formula; space group; method; m_e* (DOS) [m₀]; effective conduction band density of states (300 K) [cm⁻³]; splitting between the lowest and second-lowest conduction bands [eV]; effective mass (holes) [m₀]; m_h* (DOS) [m₀]; valence-band effective DOS at 300 K [cm⁻³]
MgLiAsO₄; No. 63; r2SCAN; 0.48; 8.3e+18; 1.87; 2.3; 4.8; 2.6e+20